compound & system & functional & remark & nitrogen 1s binding energy minus that of nitrogen bonded to 2 carbon atoms and one tin atom in gaseous Sn(NMe2)4 [eV] & ΔBE_initial(N 1s) vs. N bonded to 2 C and Sn in Sn(NMe2)4(g) [eV] & final-state (screening) part of the N 1s shift (relative to N bonded to 2 C and Sn in gaseous Sn(NMe2)4) [eV] \\
\hline
amorphous InGaZnO4 with 6.9 OH per nm² & N atom (in C8H25N4Sn; bonded to H, 2 C and Sn; donating an H bond to O) of reacted Sn(NMe2)4 (turned into C8H25N4Sn (with H from the slab, on Ga and O)), coverage 0.86 per nm² & r2SCAN ΔSCF on r2SCAN+rVV10 geometries & not checked against measurements; one small patch, and a learned potential made the glass; the surface is metastable, as it has a lower form; other products may be lower & 1.35 & 2.18 & -0.83 \\